Formula & Space group & Method & Result \\
\hline
Li2VH4 & No. 55 & r²SCAN & mass per unit volume 1.98 g/cc; decomposition energy ΔE_d (compound minus competing phases) -4 meV per atom; atomisation energy per atom 2.85 eV/atom \\
Re3SiAs6 & No. 42 & r2SCAN+rVV10 & mass per unit volume 10.45 g/cc; decomposition energy ΔE_d (compound minus competing phases) 5 meV per atom; atomisation energy per atom 4.87 eV/atom \\
TaW3Ni & No. 129 & GGA-PBE & mass per unit volume 16.98 g/cc; decomposition energy ΔE_d (compound minus competing phases) 18 meV per atom; atomisation energy per atom 7.74 eV/atom; total DOS at the Fermi energy 0.36 per eV per atom \\
Na2Ti3O6 & No. 12 & r²SCAN & mass per unit volume 3.76 g/cc; decomposition energy ΔE_d (compound minus competing phases) 18 meV per atom; atomisation energy per atom 5.92 eV/atom; total DOS at the Fermi energy 0.34 per eV per atom \\
Pt3Se2Br2 & No. 71 & r2SCAN+rVV10 & mass per unit volume 9.10 g/cc; decomposition energy ΔE_d (compound minus competing phases) 27 meV per atom; atomisation energy per atom 4.15 eV/atom \\
MoBeB & No. 187 & r²SCAN & mass per unit volume 6.91 g/cc; decomposition energy ΔE_d (compound minus competing phases) -16 meV per atom; atomisation energy per atom 5.61 eV/atom; total DOS at the Fermi energy 0.29 per eV per atom \\
HfTaOs2 & No. 225 & GGA-PBE & mass per unit volume 18.38 g/cc; decomposition energy ΔE_d (compound minus competing phases) 45 meV per atom; atomisation energy per atom 8.26 eV/atom; total DOS at the Fermi energy 0.90 per eV per atom \\
NaLuHf2O6 & No. 146 & r2SCAN+rVV10 & mass per unit volume 8.38 g/cc; atomisation energy per atom 7.17 eV/atom \\
cubic double perovskite Sr2AlTaO6 & - & GGA-PBE & mass per unit volume 6.57 g/cc; atomisation energy per atom 6.41 eV/atom \\
Sc2(SO3)3 & P63/m & r²SCAN & mass per unit volume 2.56 g/cc; decomposition energy ΔE_d (compound minus competing phases) 107 meV per atom; atomisation energy per atom 5.21 eV/atom \\
Cs2NaMoF6 & No. 225 & r²SCAN & mass per unit volume 4.81 g/cc; decomposition energy ΔE_d (compound minus competing phases) -51 meV per atom; atomisation energy per atom 4.28 eV/atom \\
MnVBr6 & No. 5 & r2SCAN+U+rVV10 & mass per unit volume 4.36 g/cc \\